Simulation summary

- InGaAs2(001)–NbRh interface: DFT-r2SCAN specific interfacial energy 0.61 J m-2
- tetragonal AgInSe2(110) with a cubic AlSb(110) overlayer, lattice match 4: r²SCAN+rVV10 with HSE06 band edges (remark: this method missed its lab check) valence band lineup (AlSb measured from AgInSe2) 0.81 eV, conduction band lineup (AlSb measured from AgInSe2) 1.48 eV
- Sr(111) on LaOBr(001) (matlockite structure): r²SCAN+rVV10 with HSE06 band edges φBn 0.44 eV
- F-43m SiC(100) on P42/ncm AuI(001): r²SCAN+rVV10 work of separation per unit area 1.39 J m-2, closest atomic contact across the interface 2.25 Å, interface dipole Δ -0.20 eV
- tetragonal InGaSb2(112) [zincblende (110)] covered by cubic YbHg(110): r²SCAN+rVV10 closest atomic contact across the interface 2.88 Å, interface dipole Δ -1.03 eV
- crystalline RuW on amorphous Al2O3 with 2 O/nm² between them: DFT-r2SCAN (remark: a learned potential made the glass; this method failed its lab check) WF_eff 4.758 eV
- rhombohedral RbTmO2(10-14) with an orthorhombic InGaN2(010) [wurtzite (10-10)] overlayer: r²SCAN+rVV10 with HSE06 band edges (remark: 4f levels left out) valence band lineup (InGaN2 measured from RbTmO2) 1.42 eV, conduction band lineup (InGaN2 measured from RbTmO2) -2.11 eV
- P6/mmm LaGa2(10-12) on I4/mmm BaO2(001): r²SCAN+rVV10 with HSE06 band edges (remark: this method failed a lab check: a barrier's change between two metals on one substrate) φBn 0.66 eV, φBp 3.19 eV
- Ru(0001)/ZnF2(110) interface: r²SCAN+rVV10 interface distance d_int 2.00 Å
- cubic InAs(110) with an orthorhombic PtGe2(101) overlayer: r²SCAN+rVV10 with HSE06 band edges (remark: this method failed a lab check: a barrier's change between two metals on one substrate) φBn -0.13 eV, φBp 0.42 eV
- tetragonal MgSiAs2(110) with a tetragonal CdSiAs2(110) overlayer: r²SCAN+rVV10 (remark: not checked against measurements) valence band lineup (CdSiAs2 measured from MgSiAs2) 0.37 eV, conduction band lineup (CdSiAs2 measured from MgSiAs2) 0.04 eV
- Si(100)–YNi interface: r²SCAN with HSE06 band edges (remark: this method failed its lab check) φBn 0.26 eV, φBp 0.86 eV
- monoclinic La2Si2O7(011) covered by tetragonal BaTiO3(110): r²SCAN+rVV10 work of separation per unit area 1.09 J m-2, closest atomic contact across the interface 2.31 Å, interface dipole Δ 1.68 eV
- P63/mmc Co(0001) on P-4m2 AlInAs2(100) [zincblende (110)]: r²SCAN+rVV10 closest atomic contact across the interface 2.42 Å, interface dipole Δ 0.73 eV
- AlP(001)–PdSn3 interface: DFT-r2SCAN specific interfacial energy 0.56 J m-2
- tetragonal HfO2(001) covered by tetragonal ZnF2(100): r²SCAN+rVV10 work of separation per unit area 1.66 J m-2, closest atomic contact across the interface 1.89 Å, interface dipole Δ -0.07 eV
- P63/mmc Os(10-10) on I41/a CaWO4(101): r²SCAN+rVV10 with HSE06 band edges (remark: this method failed a lab check: a barrier's change between two metals on one substrate) φBn 1.88 eV, φBp 3.70 eV
- amorphous SiO2/largely crystalline HfO2 with an oxide layer of 50% La and 50% Lu, at 3.6×10¹⁴ cations/cm²: r²SCAN with HSE06's opening (remark: a learned potential made the glass; this method failed its lab check) theoretical slab band gap 5.015 eV
- amorphous Mg0.6Lu0.4O1.03N0.11 on Ge: dielectric-dependent PBE0 (remark: a learned potential made the glass; this method failed its lab check) theoretical insulator band gap 4.556 eV
- trigonal La2O3(0001) covered by orthorhombic Sr2PdO3(001): r²SCAN+rVV10 work of separation per unit area 1.02 J m-2, closest atomic contact across the interface 2.48 Å, interface dipole Δ -1.85 eV
- crystalline TaZrN2 electrode on a-Al2O3, with 7 O/nm² at the interface: DFT-r2SCAN (remark: a learned potential made the glass) work function of the separated electrode 4.784 eV
- cubic BaO(100) with a cubic SrO(100) overlayer: r²SCAN+rVV10 with HSE06 band edges valence band lineup (SrO measured from BaO) -0.16 eV, conduction band lineup (SrO measured from BaO) 1.39 eV
- orthorhombic Ag2SiO3(001) with an orthorhombic ZrSi(010) overlayer: r²SCAN+rVV10 with HSE06 band edges (remark: this method failed a lab check: a barrier's change between two metals on one substrate) φBn 0.31 eV, φBp 1.71 eV
- rhombohedral LaAlO3(10-14) with a rhombohedral SrCN2(01-12) overlayer: r²SCAN+rVV10 with HSE06 band edges valence band lineup (SrCN2 measured from LaAlO3) 0.28 eV, conduction band lineup (SrCN2 measured from LaAlO3) -0.56 eV